ZnO, O vacancy paired with Cu substituting for Zn (V$_\text{O}$–Cu$_\text{Zn}$), charge +2, spin 1/2, about Cs symmetry, nucleus: Zn with 4 O at 1.95 to 1.97 Å, 3.33 Å from the atom with the most spin, mean of 2 alike by PBEsol on HSE06 geometries => ⁶⁷Zn electric quadrupole coupling e²qQ/h -4.09 MHz, atomic spin population (Voronoi partitioning) 0.003 electrons